Calculated properties

gas-phase reaction MoCl5 + Si(OH)(OSiH3)3 → Mo(OSi(OSiH3)3)Cl4 + HCl, second reactant: a molecular model of a lone silanol; surface modeled: silica
functional: ωB97M-V//ωB97X-D3(BJ)
Eckart tunneling factor at the highest transition state (100 °C): 1
Eckart tunneling factor at the highest transition state (200 °C): 1
Eckart tunneling factor at the highest transition state (300 °C): 1
Eckart tunneling factor at the highest transition state (400 °C): 1

gas-phase ligand exchange Ru(C2H5)Cp(CO)2 + Al(CH3)2Cl → RuCpCl(CO)2 + Al(C2H5)(CH3)2
functional: ωB97M-V//ωB97X-D3(BJ)
Eckart tunneling factor at the highest transition state (100 °C): 1
Eckart tunneling factor at the highest transition state (200 °C): 1
Eckart tunneling factor at the highest transition state (300 °C): 1
Eckart tunneling factor at the highest transition state (400 °C): 1

gas-phase reaction CH3CH2OH + SiH(OSiH3)3 → H2 + Si(OSiH3)3(OCH2CH3), second reactant: a molecular model of a hydride; surface modeled: silica
functional: ωB97M-V//ωB97X-D3(BJ)
Eckart tunneling factor at the highest transition state (100 °C): 2.3
Eckart tunneling factor at the highest transition state (200 °C): 1.6
Eckart tunneling factor at the highest transition state (300 °C): 1.4
Eckart tunneling factor at the highest transition state (400 °C): 1.3

RhCl(CO)2 + CH3OH → RhH(CH3O)Cl(CO)2 (gas phase, oxidative addition)
functional: ωB97M-V//ωB97X-D3(BJ)
Eckart tunneling factor at the highest transition state (100 °C): 2
Eckart tunneling factor at the highest transition state (200 °C): 1.5
Eckart tunneling factor at the highest transition state (300 °C): 1.3
Eckart tunneling factor at the highest transition state (400 °C): 1.2

the gas-phase reaction Al(CH3CH(CH3)O)(CH3)2 + Si(OCH3)(OSiH3)3 → Al(OSi(OSiH3)3)(CH3)2 + CH3CH(CH3)OCH3, second reactant: a molecular model of a methoxy group; surface modeled: silica
functional: ωB97M-V//ωB97X-D3(BJ)
Eckart tunneling factor at the highest transition state (100 °C): 1.3
Eckart tunneling factor at the highest transition state (200 °C): 1.2
Eckart tunneling factor at the highest transition state (300 °C): 1.1
Eckart tunneling factor at the highest transition state (400 °C): 1.1

addition MoO2Br2(g) + H2(g) → Mo(OH)2Br2(g)
functional: ωB97M-V//ωB97X-D3(BJ)
Eckart tunneling factor at the highest transition state (100 °C, singlet path): 540
Eckart tunneling factor at the highest transition state (200 °C, singlet path): 12
Eckart tunneling factor at the highest transition state (300 °C, singlet path): 4.1
Eckart tunneling factor at the highest transition state (400 °C, singlet path): 2.6

gas-phase reaction Hf(CH3)2Cp2 + HOSiH2OSiH2OH → Hf(OSiH2OSiH2OH)(CH3)Cp2 + CH4, path: proton relay through the neighboring OH; second reactant: a molecular model of a pair of neighbouring silanols; surface modeled: silica
functional: ωB97M-V//ωB97X-D3(BJ)
Eckart tunneling factor at the highest transition state (100 °C): 1.2
Eckart tunneling factor at the highest transition state (200 °C): 1.1
Eckart tunneling factor at the highest transition state (300 °C): 1.1
Eckart tunneling factor at the highest transition state (400 °C): 1

addition RuO4(g) + CH3OH(g) → RuO2(OHCH2O)(OH)(g)
functional: ωB97M-V//ωB97X-D3(BJ)
remark: spin-contaminated
Eckart tunneling factor at the highest transition state (100 °C): 3
Eckart tunneling factor at the highest transition state (200 °C): 1.9
Eckart tunneling factor at the highest transition state (300 °C): 1.5
Eckart tunneling factor at the highest transition state (400 °C): 1.4

the gas-phase protolysis GeCl4 + HI → GeCl3I + HCl
functional: ωB97M-V//ωB97X-D3(BJ)
Eckart tunneling factor at the highest transition state (100 °C): 1.3
Eckart tunneling factor at the highest transition state (200 °C): 1.2
Eckart tunneling factor at the highest transition state (300 °C): 1.1
Eckart tunneling factor at the highest transition state (400 °C): 1.1

gas-phase ligand-exchange reaction CuCl + Al(C2H5)3 → Cu(C2H5) + Al(C2H5)2Cl
functional: ωB97M-V//ωB97X-D3(BJ)
Eckart tunneling factor at the highest transition state (100 °C): 1
Eckart tunneling factor at the highest transition state (200 °C): 1
Eckart tunneling factor at the highest transition state (300 °C): 1
Eckart tunneling factor at the highest transition state (400 °C): 1

gas-phase ligand-exchange reaction Ta(CH3)3Cl2 + Si2H6 → TaH(CH3)3Cl + SiH3SiH2Cl
functional: ωB97M-V//ωB97X-D3(BJ)
Eckart tunneling factor at the highest transition state (100 °C): 1
Eckart tunneling factor at the highest transition state (200 °C): 1
Eckart tunneling factor at the highest transition state (300 °C): 1
Eckart tunneling factor at the highest transition state (400 °C): 1

addition WOF4(g) + H2(g) → WH(OH)F4(g)
functional: ωB97M-V//ωB97X-D3(BJ)
Eckart tunneling factor at the highest transition state (100 °C): 8.1
Eckart tunneling factor at the highest transition state (200 °C): 3.1
Eckart tunneling factor at the highest transition state (300 °C): 2.1
Eckart tunneling factor at the highest transition state (400 °C): 1.7

gas-phase ligand exchange Ir(EtCp)(chd) + AlH3 → IrH(chd) + AlH2(EtCp), chd: 1,3-cyclohexadiene
functional: ωB97M-V//ωB97X-D3(BJ)
Eckart tunneling factor at the highest transition state (100 °C): 1
Eckart tunneling factor at the highest transition state (200 °C): 1
Eckart tunneling factor at the highest transition state (300 °C): 1
Eckart tunneling factor at the highest transition state (400 °C): 1

the gas-phase reaction Ru(C2H5)Cp(CO)2 + SiH(NH2)3 → RuH(C2H5)(CO)2 + Si(NH2)3(cyclo[CHCHCHCHCH]), second reactant: a molecular model of a hydride on nitride; surface modeled: silicon nitride
functional: ωB97M-V//ωB97X-D3(BJ)
remark: another of the model's groups binds in the highest saddle, which may lie too low
Eckart tunneling factor at the highest transition state (100 °C): 1
Eckart tunneling factor at the highest transition state (200 °C): 1
Eckart tunneling factor at the highest transition state (300 °C): 1
Eckart tunneling factor at the highest transition state (400 °C): 1

reaction MoOCl4(g) + SiH3N(CH3)2(g) → MoO(N(CH3)2)Cl3(g) + SiH3Cl(g)
functional: ωB97M-V//ωB97X-D3(BJ)
Eckart tunneling factor at the highest transition state (100 °C): 1
Eckart tunneling factor at the highest transition state (200 °C): 1
Eckart tunneling factor at the highest transition state (300 °C): 1
Eckart tunneling factor at the highest transition state (400 °C): 1

gas-phase ligand-exchange reaction Ni(CH2CHCH2)2 + SiH2Cl2 → Ni(CH2CHCH2)Cl + SiH2ClCH2CHCH2
functional: ωB97M-V//ωB97X-D3(BJ)
Eckart tunneling factor at the highest transition state (100 °C): 1
Eckart tunneling factor at the highest transition state (200 °C): 1
Eckart tunneling factor at the highest transition state (300 °C): 1
Eckart tunneling factor at the highest transition state (400 °C): 1

the gas-phase abstraction SiHCl3 + O → SiCl3 + OH
functional: ωB97M-V//ωB97X-D3(BJ)
Eckart tunneling factor at the highest transition state (100 °C): 1.4
Eckart tunneling factor at the highest transition state (200 °C): 1.2
Eckart tunneling factor at the highest transition state (300 °C): 1.2
Eckart tunneling factor at the highest transition state (400 °C): 1.1

Pt(CH3)2 + CH3CH2I → Pt(C2H5)(CH3)2I (gas phase, oxidative addition)
functional: ωB97M-V//ωB97X-D3(BJ)
Eckart tunneling factor at the highest transition state (100 °C): 1
Eckart tunneling factor at the highest transition state (200 °C): 1
Eckart tunneling factor at the highest transition state (300 °C): 1
Eckart tunneling factor at the highest transition state (400 °C): 1

gas-phase ligand-exchange reaction SiH2I2 + Zn(C2H5)2 → SiH2ICH2CH3 + Zn(C2H5)I
functional: ωB97M-V//ωB97X-D3(BJ)
Eckart tunneling factor at the highest transition state (100 °C): 1
Eckart tunneling factor at the highest transition state (200 °C): 1
Eckart tunneling factor at the highest transition state (300 °C): 1
Eckart tunneling factor at the highest transition state (400 °C): 1

gas-phase reaction Hf(CH3O)3Cp + B(OH)(OSiH3)2 → Hf(OB(OSiH3)2)(CH3O)2Cp + CH3OH, second reactant: a molecular model of boron's hydroxyl; surface modeled: silica
functional: ωB97M-V//ωB97X-D3(BJ)
Eckart tunneling factor at the highest transition state (100 °C): 1
Eckart tunneling factor at the highest transition state (200 °C): 1
Eckart tunneling factor at the highest transition state (300 °C): 1
Eckart tunneling factor at the highest transition state (400 °C): 1

gas-phase ligand-exchange reaction Rh(CH2CHCH2)3 + SiH(CH3)3 → RhH(CH2CHCH2)2 + Si(CH2CHCH2)(CH3)3
functional: ωB97M-V//ωB97X-D3(BJ)
Eckart tunneling factor at the highest transition state (100 °C): 1
Eckart tunneling factor at the highest transition state (200 °C): 1
Eckart tunneling factor at the highest transition state (300 °C): 1
Eckart tunneling factor at the highest transition state (400 °C): 1

reaction MoOF4(g) + SiH3N(CH3)2(g) → MoO(N(CH3)2)F3(g) + SiH3F(g)
functional: ωB97M-V//ωB97X-D3(BJ) (ωB97X-V for some structures)
Eckart tunneling factor at the highest transition state (100 °C): 1
Eckart tunneling factor at the highest transition state (200 °C): 1
Eckart tunneling factor at the highest transition state (300 °C): 1
Eckart tunneling factor at the highest transition state (400 °C): 1

ZnCl2 + SiH2Cl2 → Zn(SiHCl2)Cl + HCl (silylation, gas phase)
functional: ωB97M-V//ωB97X-D3(BJ)
Eckart tunneling factor at the highest transition state (100 °C): 2.5
Eckart tunneling factor at the highest transition state (200 °C): 1.7
Eckart tunneling factor at the highest transition state (300 °C): 1.4
Eckart tunneling factor at the highest transition state (400 °C): 1.3

gas-phase proton-transfer reaction ScBr3 + HCOOH → Sc(HCOO)Br2 + HBr
functional: ωB97M-V//ωB97X-D3(BJ)
Eckart tunneling factor at the highest transition state (100 °C): 1
Eckart tunneling factor at the highest transition state (200 °C): 1
Eckart tunneling factor at the highest transition state (300 °C): 1
Eckart tunneling factor at the highest transition state (400 °C): 1

Rh(CH2CHCH2)(CO)2 + H2 → RhH2(CH2CHCH2)(CO)2 (gas phase, oxidative addition)
functional: ωB97M-V//ωB97X-D3(BJ)
Eckart tunneling factor at the highest transition state (100 °C): 1.5
Eckart tunneling factor at the highest transition state (200 °C): 1.3
Eckart tunneling factor at the highest transition state (300 °C): 1.2
Eckart tunneling factor at the highest transition state (400 °C): 1.1

gas-phase reaction MoOF4 + SiH(OSiH3)3 → MoH(OSi(OSiH3)3)F4, second reactant: a molecular model of a hydride; surface modeled: silica
functional: ωB97M-V//ωB97X-D3(BJ)
Eckart tunneling factor at the highest transition state (100 °C): 1
Eckart tunneling factor at the highest transition state (200 °C): 1
Eckart tunneling factor at the highest transition state (300 °C): 1
Eckart tunneling factor at the highest transition state (400 °C): 1

gas-phase ligand-exchange reaction ReF6 + Al(CH3)3 → Re(CH3)F5 + Al(CH3)2F
functional: ωB97M-V//ωB97X-D3(BJ)
Eckart tunneling factor at the highest transition state (100 °C): 1
Eckart tunneling factor at the highest transition state (200 °C): 1
Eckart tunneling factor at the highest transition state (300 °C): 1
Eckart tunneling factor at the highest transition state (400 °C): 1

addition VOCl3(g) + NH3(g) → V(NH2)(OH)Cl3(g)
functional: ωB97M-V//ωB97X-D3(BJ)
Eckart tunneling factor at the highest transition state (100 °C): 2.8
Eckart tunneling factor at the highest transition state (200 °C): 1.8
Eckart tunneling factor at the highest transition state (300 °C): 1.5
Eckart tunneling factor at the highest transition state (400 °C): 1.3

the gas-phase ligand exchange TiBr4 + SiCl4 → TiBr3Cl + SiBrCl3
functional: ωB97M-V//ωB97X-D3(BJ)
Eckart tunneling factor at the highest transition state (100 °C): 1
Eckart tunneling factor at the highest transition state (200 °C): 1
Eckart tunneling factor at the highest transition state (300 °C): 1
Eckart tunneling factor at the highest transition state (400 °C): 1

gas-phase proton-transfer reaction SiH2Cl2 + HCOOH → SiH2ClOCHO + HCl
functional: ωB97M-V//ωB97X-D3(BJ)
Eckart tunneling factor at the highest transition state (100 °C): 1
Eckart tunneling factor at the highest transition state (200 °C): 1
Eckart tunneling factor at the highest transition state (300 °C): 1
Eckart tunneling factor at the highest transition state (400 °C): 1

gas-phase reaction Si(CH3)2(N(CH3)2)2 + Si(OH)(NH2)3 → Si(CH3)2(N(CH3)2)(OSi(NH2)3) + HN(CH3)2, second reactant: a molecular model of a silanol on nitride; surface modeled: silicon nitride
functional: ωB97M-V//ωB97X-D3(BJ)
Eckart tunneling factor at the highest transition state (100 °C): 1
Eckart tunneling factor at the highest transition state (200 °C): 1
Eckart tunneling factor at the highest transition state (300 °C): 1
Eckart tunneling factor at the highest transition state (400 °C): 1

the gas-phase oxygen transfer Ir(acac)(CO) + N2O → IrO(acac)(CO) + N2, acac: acetylacetonate
functional: ωB97M-V//ωB97X-D3(BJ)
Eckart tunneling factor at the highest transition state (100 °C, singlet path): 1.1
Eckart tunneling factor at the highest transition state (200 °C, singlet path): 1.1
Eckart tunneling factor at the highest transition state (300 °C, singlet path): 1
Eckart tunneling factor at the highest transition state (400 °C, singlet path): 1